Compound; Symmetry; Case; Method; Remark; Result; expt.
ordered Sc₂Ga₂.₅Al₀.₅; P4/m; neutral vacant gallium site (4-fold site), 30-atom host supercell; DFT (r2SCAN); -; "average outward movement of the atoms coordinating the defect site -0.196 angstrom; maximum host-atom displacement 0.197 angstrom"; -
Co₇Ni₂Y₃; C2/m; neutral yttrium on the nickel site, 36-atom cell, chemical potentials of the pure elements; PET-OMat-S (machine-learned potential); -; energy of formation 1.25 eV; -
KRhTe2; R3m; -; SevenNet-l3i5 (machine-learned potential); -; lowest Γ-point phonon frequency excluding acoustic modes (imaginary reported as negative) 79.42 cm-1; -
AlInLi₂Se₄; I-42m; neutral aluminum on the indium site, 40-atom cell, chemical potentials of the pure elements; PET-OMat-S (machine-learned potential); -; energy of formation -0.70 eV; -
Ir₂Sb₂TaY; Pmn2₁; (010) slab, 9.0-Å-thick slab; DFT (LDA); -; electron affinity (EA) 3.27 eV; -
TiCuAl5; R3m; Zr substituting for Ti, 1 in 4; r2SCAN-L; doubtful: it includes the strain energy of another functional's geometry; energy of substitution 0.24 eV; -
AuCo₂Sc₅; Fmmm; nickel at the gold position, 1-in-4 replacement; hybrid DFT (HSE06); -; N(E) within ~0.4 eV of E_F 0.652 states/eV per atom; -
Cr₄Mo₃V₂; P-3m1; (10-10) slab, 10.9-Å-thick slab; DFT (r2SCAN); -; "mean nearest-neighbour (NN) spacing 2.451 angstrom; slab thickness between the outermost nuclei 9.568 angstrom; separation of the closest pair of atoms 2.266 angstrom"; -
Ti2SiMoC4; P3m1; neutral Ti-on-Mo antisite (site 2 of 2), 48-atom cell, from the pure elements; PET-OMAD-S (machine-learned potential); -; energy of formation -1.34 eV; -
GaMo₄S₈; F-43m; tungsten at the molybdenum position, 25% W-doped; DFT-PBEsol; -; "a 9.666 angstrom; average distance from the impurity site to the 9 nearest atoms 2.567 angstrom; relative variation of the volume per atom 0.027 %"; -
CoMnRhSi; F-43m; (110) slab, 4.1-Å-thick slab; DFT-PBEsol; -; surface energy per unit area 2.10 J/m2; -
UNi2; P63/mmc; -; DFT-PBEsol; -; "a 4.840 angstrom; unit-cell edge length c 8.128 angstrom; mass per unit volume 14.32 g cm⁻³; mean nearest-neighbour (NN) spacing 2.555 angstrom; separation of the closest pair of atoms 2.403 angstrom"; a = 4.963, c = 8.235 Å (C14), density = 13.46 g/cm³ (C14)